First-principles data

[BEEF-vdW] intermetallic ScTiPd2 (space group #123), neutral missing Ti atom, 32-atom cell: near-Fermi-level density of states (DOS, window half-width ≈ 0.4 eV) = 1.102 states/eV per atom
[DFT (r2SCAN)] TaMo3Se4Te4 (space group #8), neutral Te antisite on the Mo site (site 3 of 3), 24-atom cell: near-Fermi-level density of states (DOS, window half-width ≈ 0.4 eV) = 0.215 states/eV per atom